DFT results

compound & space group & method & result \\
\hline
Sc3Mn2Co7 & R-3m & DFT-r2SCAN & per-atom electron population of the occupied Sc(3d) states 1.9; occupied Sc 3d band centre relative to E$_{F}$ -2.18 eV; per-atom electron population of the occupied Mn(3d) states 5.8; occupied Mn 3d band centre relative to E$_{F}$ -2.36 eV; per-atom electron population of the occupied Co(3d) states 7.8; occupied Co 3d band centre relative to E$_{F}$ -2.54 eV \\
Y$_{2}$Ge$_{2}$O$_{7}$ & C2/m & DFT-r2SCAN & per-atom electron population of the occupied Y(4d) states 1.1; occupied Y 4d band center relative to the valence band maximum -2.29 eV; per-atom electron population of the occupied Ge(4s) states 0.5; occupied Ge 4s band center relative to the valence band maximum -6.66 eV; per-atom electron population of the occupied Ge(4p) states 1.0; occupied Ge 4p band center relative to the valence band maximum -3.56 eV \\
La$_{2}$Pd$_{3}$Ga$_{2}$ & Cmcm & DFT-r2SCAN & per-atom electron population of the occupied La(5d) states 2.0; occupied La 5d band centre relative to E$_{F}$ -2.54 eV; per-atom electron population of the occupied La(4f) states 0.2; occupied La 4f band centre relative to E$_{F}$ -2.12 eV; per-atom electron population of the occupied Pd(4d) states 9.2; occupied Pd 4d band centre relative to E$_{F}$ -3.37 eV \\
Mg8CuGa2 & C2/m & DFT-r2SCAN & per-atom electron population of the occupied Cu(3d) states 9.9; occupied Cu 3d band centre relative to E$_{F}$ -3.33 eV; per-atom electron population of the occupied Ga(4s) states 1.7; occupied Ga 4s band centre relative to E$_{F}$ -6.46 eV; per-atom electron population of the occupied Ga(4p) states 3.9; occupied Ga 4p band centre relative to E$_{F}$ -2.50 eV \\
PbHf(AsO$_{4}$)$_{2}$ & C2/m & DFT-r2SCAN & per-atom electron population of the occupied As(4s) states 0.5; occupied As 4s band center relative to the valence band maximum -8.43 eV; per-atom electron population of the occupied As(4p) states 1.2; occupied As 4p band center relative to the valence band maximum -4.70 eV; per-atom electron population of the occupied O(2p) states 5.0; occupied O 2p band center relative to the valence band maximum -2.42 eV \\
CaW(PO$_{4}$)$_{2}$ & C2/m & r2SCAN+U & per-atom electron population of the occupied W(5d) states 3.5; occupied W 5d band center relative to the valence band maximum -4.10 eV; per-atom electron population of the occupied P(3p) states 1.0; occupied P 3p band center relative to the valence band maximum -6.74 eV; per-atom electron population of the occupied O(2p) states 5.0; occupied O 2p band center relative to the valence band maximum -4.57 eV \\
Mn$_{2}$Rh$_{3}$Si & Cmmm & DFT-r2SCAN & per-atom electron population of the occupied Mn(3d) states 5.5; occupied Mn 3d band centre relative to E$_{F}$ -2.79 eV; per-atom electron population of the occupied Rh(4d) states 8.5; occupied Rh 4d band centre relative to E$_{F}$ -2.98 eV; per-atom electron population of the occupied Si(3p) states 2.8; occupied Si 3p band centre relative to E$_{F}$ -4.77 eV \\
Cr$_{2}$Al$_{3}$ & P4$_{1}$32 & DFT-r2SCAN & per-atom electron population of the occupied Cr(3d) states 5.2; occupied Cr 3d band centre relative to E$_{F}$ -2.16 eV; per-atom electron population of the occupied Al(3p) states 2.2; occupied Al 3p band centre relative to E$_{F}$ -4.07 eV \\
PrAlSi2 & P-3m1 & DFT-r2SCAN & per-atom electron population of the occupied Pr(5d) states 2.4; occupied Pr 5d band centre relative to E$_{F}$ -2.71 eV; per-atom electron population of the occupied Al(3p) states 1.9; occupied Al 3p band centre relative to E$_{F}$ -4.92 eV; per-atom electron population of the occupied Si(3p) states 3.0; occupied Si 3p band centre relative to E$_{F}$ -3.60 eV \\
GaHfMoO$_{6}$ & P4$_{2}$nm & r2SCAN+U & per-atom electron population of the occupied Ga(4s) states 0.5; occupied Ga 4s band center relative to the valence band maximum -6.43 eV; per-atom electron population of the occupied Ga(4p) states 0.7; occupied Ga 4p band center relative to the valence band maximum -4.65 eV; per-atom electron population of the occupied Hf(5d) states 1.6; occupied Hf 5d band center relative to the valence band maximum -4.00 eV \\
Ba$_{3}$SrAu & Cm & DFT-r2SCAN & per-atom electron population of the occupied Ba(5p) states 6.0; occupied Ba 5p band centre relative to E$_{F}$ -14.62 eV; per-atom electron population of the occupied Au(5d) states 9.9; occupied Au 5d band centre relative to E$_{F}$ -4.62 eV \\
K$_{3}$NaPt$_{2}$O$_{6}$ & C2/m & DFT-r2SCAN & per-atom electron population of the occupied K(3p) states 5.9; occupied K 3p band center relative to the valence band maximum -13.46 eV; per-atom electron population of the occupied Pt(5d) states 7.7; occupied Pt 5d band center relative to the valence band maximum -3.61 eV; per-atom electron population of the occupied O(2p) states 5.0; occupied O 2p band center relative to the valence band maximum -3.16 eV \\
RbTcHCl$_{6}$ & P1 & r2SCAN+rVV10 & per-atom electron population of the occupied Rb(4p) states 6.0; occupied Rb 4p band center relative to the valence band maximum -9.31 eV; per-atom electron population of the occupied Tc(4d) states 5.1; occupied Tc 4d band center relative to the valence band maximum -2.93 eV; per-atom electron population of the occupied H(1s) states 0.5; occupied H 1s band center relative to the valence band maximum -6.70 eV \\
Sc4CoIr2Zn & R-3m & DFT-r2SCAN & per-atom electron population of the occupied Sc(3d) states 2.0; occupied Sc 3d band centre relative to E$_{F}$ -2.29 eV; per-atom electron population of the occupied Co(3d) states 7.9; occupied Co 3d band centre relative to E$_{F}$ -1.93 eV; per-atom electron population of the occupied Ir(5d) states 8.1; occupied Ir 5d band centre relative to E$_{F}$ -2.93 eV \\
akimotoite (MgSiO$_{3}$) & R-3 & DFT-r2SCAN & per-atom electron population of the occupied Si(3p) states 0.9; occupied Si 3p band center relative to the valence band maximum -4.47 eV; per-atom electron population of the occupied O(2p) states 5.2; occupied O 2p band center relative to the valence band maximum -2.46 eV \\
C$_{8}$H$_{7}$O$_{9}$Tb & P-1 & r2SCAN+rVV10 & per-atom electron population of the occupied Tb(5d) states 1.2; occupied Tb 5d band center relative to the valence band maximum -4.08 eV; per-atom electron population of the occupied H(1s) states 0.5; occupied H 1s band center relative to the valence band maximum -5.49 eV; per-atom electron population of the occupied C(2p) states 2.2; occupied C 2p band center relative to the valence band maximum -4.80 eV \\
La$_{4}$Pd$_{3}$Ge & Pmm2 & DFT-r2SCAN & per-atom electron population of the occupied La(5d) states 2.0; occupied La 5d band centre relative to E$_{F}$ -2.11 eV; per-atom electron population of the occupied La(4f) states 0.2; occupied La 4f band centre relative to E$_{F}$ -1.92 eV; per-atom electron population of the occupied Pd(4d) states 9.2; occupied Pd 4d band centre relative to E$_{F}$ -3.39 eV \\
LaMg$_{2}$PtSn & I4mm & DFT-r2SCAN & per-atom electron population of the occupied La(5d) states 2.1; occupied La 5d band centre relative to E$_{F}$ -2.10 eV; per-atom electron population of the occupied La(4f) states 0.2; occupied La 4f band centre relative to E$_{F}$ -1.46 eV; per-atom electron population of the occupied Pt(5d) states 9.3; occupied Pt 5d band centre relative to E$_{F}$ -3.09 eV \\
La$_{2}$ZnRuO$_{6}$ & R-3 & DFT-r2SCAN & per-atom electron population of the occupied Ru(4d) states 5.9; occupied Ru 4d band center relative to the valence band maximum -3.87 eV; per-atom electron population of the occupied O(2p) states 4.9; occupied O 2p band center relative to the valence band maximum -3.99 eV \\
Zr$_{2}$FeNiIr$_{2}$Al$_{2}$ & P-4m2 & DFT-r2SCAN & per-atom electron population of the occupied Ir(5d) states 8.0; occupied Ir 5d band centre relative to E$_{F}$ -3.39 eV; per-atom electron population of the occupied Al(3p) states 2.4; occupied Al 3p band centre relative to E$_{F}$ -3.64 eV \\
Y$_{2}$MgGeO$_{6}$ & R-3 & DFT-r2SCAN & per-atom electron population of the occupied O(2p) states 5.1; occupied O 2p band center relative to the valence band maximum -1.95 eV \\
Ca$_{4}$RuAg & C2/c & DFT-r2SCAN & per-atom electron population of the occupied Ru(4d) states 8.3; occupied Ru 4d band centre relative to E$_{F}$ -1.10 eV; per-atom electron population of the occupied Ag(4d) states 9.9; occupied Ag 4d band centre relative to E$_{F}$ -5.01 eV \\
CdMnCl$_{6}$ & R-3m & r2SCAN+U+rVV10 & per-atom electron population of the occupied Cd(4d) states 10; occupied Cd 4d band center relative to the valence band maximum -6.71 eV; per-atom electron population of the occupied Mn(3d) states 5.0; occupied Mn 3d band center relative to the valence band maximum -3.86 eV; per-atom electron population of the occupied Cl(3p) states 5.4; occupied Cl 3p band center relative to the valence band maximum -1.61 eV \\
AuGeP2 & I-42d & DFT-r2SCAN & per-atom electron population of the occupied Au(5d) states 9.5; occupied Au 5d band centre relative to E$_{F}$ -4.99 eV; per-atom electron population of the occupied Ge(4s) states 1.3; occupied Ge 4s band centre relative to E$_{F}$ -9.82 eV; per-atom electron population of the occupied Ge(4p) states 2.4; per-atom electron population of the occupied P(3p) states 3.7 \\